r2SCAN molecular dynamics run on InGaZnO4, recoil event initiated on the oxygen sublattice, layered, Ga/Zn-ordered structure, axes b < a < c, bonded to 1 Ga and 3 In, 182-atom cell at 0 K, kicked along [-1 0.76 0.51], 20° from pointing at a bonded neighbour, on a line that passes 0.8 Å from the In atom 2.1 Å ahead, one trajectory after a recoil of 29.7 eV (remark: may be off, as a trajectory didn't conserve energy well) finished: E_kin of the PKA at 27.4 fs = 9.51 eV, E_kin of the PKA at 42.07 fs = 6.11 eV, E_kin of the PKA at 61.7 fs = 0.56 eV, E_kin of the PKA at 93.06 fs = 0.19 eV, E_kin of the PKA at 141.47 fs = 0.22 eV, E_kin of the PKA at 207.82 fs = 0.21 eV
r2SCAN molecular dynamics run on MoS2, recoiling Mo atom, 2H polytype, bonded to 6 S, 150-atom cell at 0 K, at r2SCAN+rVV10's lattice, kicked along [-1 0.52 0.48 0.11], 36° from pointing at a bonded neighbour, on a line that passes 0.9 Å from the Mo atom 3.0 Å ahead, one trajectory after a recoil of 32.6 eV finished: E_kin of the PKA at 767.86 fs = 0.12 eV
r2SCAN molecular dynamics run on AlSb (F-43m, no. 216), recoil event initiated on the antimony sublattice, bonded to 4 Al, 144-atom cell at 0 K, kicked about 3° off [111], 68° from pointing at a bonded neighbour, on a line that passes 2.3 Å from the Al atom 4.6 Å ahead, one trajectory after a recoil of 13.1 eV finished: E_kin of the PKA at 7.68 fs = 12.69 eV, E_kin of the PKA at 10.18 fs = 12.45 eV, E_kin of the PKA at 15.28 fs = 11.90 eV, E_kin of the PKA at 23.14 fs = 11.07 eV, E_kin of the PKA at 34.1 fs = 9.91 eV, E_kin of the PKA at 52.11 fs = 7.18 eV
r2SCAN molecular dynamics run on GaN (P63mc, no. 186), recoil event initiated on the gallium sublattice, wurtzite structure, bonded to 4 N, 192-atom cell at 0 K, kicked about 3° off [11-20], 33° from pointing at a bonded neighbour, on a line that passes 0.2 Å from the Ga atom 3.2 Å ahead, one trajectory after a recoil of 74 eV (remark: the pseudopotentials are a few % off in the closest collision) finished: E_kin of the PKA at 57.84 fs = 1.13 eV, E_kin of the PKA at 85.84 fs = 0.17 eV, E_kin of the PKA at 129.03 fs = 0.41 eV, E_kin of the PKA at 193.81 fs = 1.53 eV, E_kin of the PKA at 290.8 fs = 0.28 eV, E_kin of the PKA at 434.26 fs = 0.36 eV
r2SCAN molecular dynamics run on Sb2Te3, recoil event initiated on the tellurium sublattice, tetradymite structure, bonded to 3 Sb, 140-atom cell at 0 K, at r2SCAN+rVV10's lattice, kicked about 3° off [0001], 53° from pointing at a bonded neighbour, on a line that passes 2.3 Å from the Te atom 3.8 Å ahead, one trajectory after a recoil of 11.9 eV finished: E_kin of the PKA at 884.1 fs = 0.26 eV, E_kin of the PKA at 1319.1 fs = 0.02 eV
r2SCAN molecular dynamics run on SiO2, recoil event initiated on the silicon sublattice, α-quartz structure, bonded to 4 O, 180-atom cell at 0 K, kicked along [0.27 -1 0.73 -0.64], 49° from pointing at a bonded neighbour, on a line that passes 1.2 Å from the O atom 3.3 Å ahead, one trajectory after a recoil of 35.7 eV finished: E_kin of the PKA at 3.59 fs = 30.44 eV, E_kin of the PKA at 5.07 fs = 27.59 eV, E_kin of the PKA at 7.4 fs = 24.89 eV, E_kin of the PKA at 10.76 fs = 21.83 eV, E_kin of the PKA at 16.24 fs = 16.26 eV, E_kin of the PKA at 24.93 fs = 9.68 eV